With PBEsol, we obtain for a B_C center (next to 1 Mo and 1 W) in C3La2MoW (space group Cm, monoclinic) (6.67% B) a density of states within about 0.4 eV of the Fermi level of 0.494 states/eV per atom.
With mBEEF, we obtain for MgNiSi3 (space group C2/m) a density of states within about 0.4 eV of the Fermi level of 0.232 states/eV per atom.